Calculations on CoSn2 in Fm-3m with PBEsol+DMFT yield a largest lasting moment of a d shell in the paramagnet of 0.123 μB, a largest instantaneous moment of a d shell of 1.335 μB and a mass enhancement of the quasiparticles of 1.247.
Calculations on orthorhombic SrPdPt2O6 in No. 65 ((100)-plane biaxial strain: +4.5%) with PBEsol+DMFT yield a largest lasting moment of a d shell in the paramagnet of 0.019 μB and a largest instantaneous moment of a d shell of 0.857 μB.
With PBEsol+DMFT, we obtain for tetragonal Mn2PtGe in No. 123 (-2.4% uniaxial deformation along [100]) a largest lasting moment of a d shell in the paramagnet of 3.496 μB and a largest instantaneous moment of a d shell of 3.663 μB.
With PBEsol+DMFT, we obtain for trigonal Mn6N in No. 162 ((0001)-plane biaxial strain: +1.6%) a largest lasting moment of a d shell in the paramagnet of 0.630 μB, a largest instantaneous moment of a d shell of 2.192 μB and a mass enhancement of the quasiparticles of 1.836.
With PBEsol+DMFT, we obtain for CuNi4AlP in P4/mmm a largest lasting moment of a d shell in the paramagnet of 0.047 μB, a largest instantaneous moment of a d shell of 0.979 μB and a mass enhancement of the quasiparticles of 1.243.
With PBEsol+DMFT, we obtain for orthorhombic Fe3Ni3Ga2 in No. 69 a largest lasting moment of a d shell in the paramagnet of 2.308 μB and a largest instantaneous moment of a d shell of 2.588 μB.
With PBEsol+DMFT, we obtain for tetragonal Zr2FeRh in No. 123 a largest lasting moment of a d shell in the paramagnet of 0.743 μB, a largest instantaneous moment of a d shell of 1.831 μB and a mass enhancement of the quasiparticles of 1.754.
With PBEsol+DMFT, we obtain for CuAl2-type Ta2Ni in I4/mcm a largest lasting moment of a d shell in the paramagnet of 0.015 μB, a largest instantaneous moment of a d shell of 1.083 μB and a mass enhancement of the quasiparticles of 1.052.
Calculations on TaW3Nb2 in Cmm2 with PBEsol+DMFT yield a largest lasting moment of a d shell in the paramagnet of 0.098 μB, a largest instantaneous moment of a d shell of 1.738 μB and a mass enhancement of the quasiparticles of 1.050.
Calculations on monoclinic CaMn2Sb2 in No. 11 with PBEsol+DMFT yield a largest lasting moment of a d shell in the paramagnet of 2.932 μB and a largest instantaneous moment of a d shell of 3.253 μB.
With PBEsol+DMFT, we obtain for hexagonal VN in No. 189 a largest lasting moment of a d shell in the paramagnet of 0.096 μB, a largest instantaneous moment of a d shell of 1.691 μB and a mass enhancement of the quasiparticles of 1.249.
Calculations on A15 V3Pb with PBEsol+DMFT yield a largest lasting moment of a d shell in the paramagnet of 0.426 μB, a largest instantaneous moment of a d shell of 1.984 μB and a mass enhancement of the quasiparticles of 1.473.
Calculations on MAX-phase Ti2AlN (+3.38% [0001]/[11-20] shear strain) with PBEsol+DMFT yield a largest lasting moment of a d shell in the paramagnet of 0.070 μB, a largest instantaneous moment of a d shell of 1.552 μB and a mass enhancement of the quasiparticles of 1.164.
With PBEsol+DMFT, we obtain for cubic NiZnTe in No. 216 a largest lasting moment of a d shell in the paramagnet of 0.039 μB, a largest instantaneous moment of a d shell of 0.885 μB and a mass enhancement of the quasiparticles of 1.177.
With PBEsol+DMFT, we obtain for cubic Ti3PbB in No. 221 (constrained to the Ti3GaB lattice) a largest lasting moment of a d shell in the paramagnet of 0.186 μB, a largest instantaneous moment of a d shell of 1.629 μB and a mass enhancement of the quasiparticles of 1.249.
Calculations on orthorhombic HfTi2PtAu2Al3 in No. 38 with PBEsol+DMFT yield a largest lasting moment of a d shell in the paramagnet of 0.162 μB, a largest instantaneous moment of a d shell of 1.625 μB and a mass enhancement of the quasiparticles of 1.144.